We ran DFT (r2SCAN) on the Sm-Re-Al compound Sm4Re3Al5 in #11 (non-spin-polarized) and found that its cell volume per atom is 20.0 Å³ per atom. We ran rev-vdW-DF2 on WBSe3 in P-3m1 and found that its cell volume per atom is 18.8 Å³ per atom.